DFT results

| crystal | system | theory | remark | result |
|---|---|---|---|---|
| a-HfO2 slab with 6.7 surface OH per nm² | reaction O-H* + InMe3 → O-InMe2* + CH4 (InMe3 = trimethylindium) at a full inhibitor layer of aniline (bound by aniline + OH* → C6H6N* + H2O; 4.2 per nm²), less one molecule per cell,, 1.19 nm² supercell, gas pressure 10 Pa | transition-state theory on r2SCAN+rVV10 | not checked against measurements; one patch of a glass that a learned potential made; with estimated vibrations | Arrhenius activation energy of the reaction from the adsorbed state (250 °C) 0.27 eV; log10 of the prefactor of the reaction from the adsorbed state in s⁻¹ (250 °C) 9.6; log10 of the rate constant of the reaction from the adsorbed state in s⁻¹ (250 °C) 7.0; log10 of the reverse rate constant in s⁻¹ (250 °C) -5.6; Arrhenius activation energy of desorption of the gaseous product (250 °C) 0.08 eV; log10 of the prefactor of desorption of the gaseous product in s⁻¹ (250 °C) 12.9 |
| a-SiO2 slab with 4.1 surface OH per nm² | reaction [C8H18O3P]* + Mo(CO)6 → [C8H18O3P]Mo(CO)5* + CO at a full inhibitor layer of octylphosphonic acid (bound by OctPO3H2 + OH* → PC8H18O3* + H2O; 4.1 per nm²), 1.45 nm² supercell, gas pressure 10 Pa | transition-state theory on rev-vdW-DF2//r2SCAN+rVV10 | not checked against measurements; a higher saddle may lie on the way; one patch of a glass that a learned potential made; the slab has a lower form; with estimated vibrations | Arrhenius activation energy of the reaction from the adsorbed state (250 °C) 3.37 eV; log10 of the rate constant of the reaction from the adsorbed state in s⁻¹ (250 °C) -20.3; log10 of the reverse rate constant in s⁻¹ (250 °C) 12.3; log10 of the reaction probability per collision (250 °C) -33.9 |
| clean TiN(100) surface | reaction C2H3O2* + H2 → AcOH + H* at a full inhibitor layer of acetic acid (bound by AcOH → C2H3O2* + ½ H2; 5.6 per nm²), 1.78 nm² supercell, gas pressure 10 Pa | transition-state theory on rev-vdW-DF2//r2SCAN+rVV10 | r2SCAN+rVV10 missed its lab check on layers' densities and losses; a lower path may exist; the saddle may be that of another motion; the top comes before the co-reactant splits | Arrhenius activation energy of the reaction from the adsorbed state (250 °C) 1.24 eV; log10 of the rate constant of the reaction from the adsorbed state in s⁻¹ (250 °C) -0.1; log10 of the reverse rate constant in s⁻¹ (250 °C) 12.7; log10 of the reaction probability per collision (250 °C) -24.3 |
| bare W(110) | reaction Zr(NMe2)4 → C8H23N4Zr* + H* (by C-H scission; Zr(NMe2)4 = tetrakis(dimethylamido)zirconium) at a full inhibitor layer of butanethiol (bound by BuSH → C4H9S* + ½ H2; 6.1 per nm²), 1.48 nm² cell, gas at 10 Pa | transition-state theory on r2SCAN+rVV10 | not checked against measurements; from a constrained structure, not a true saddle; with estimated vibrations | Arrhenius activation energy of the reaction from the adsorbed state (250 °C) 6.73 eV; log10 of the prefactor of the reaction from the adsorbed state in s⁻¹ (250 °C) 8.0; log10 of the rate constant of the reaction from the adsorbed state in s⁻¹ (250 °C) -56.9; log10 of the reaction probability per collision (250 °C) -72.4 |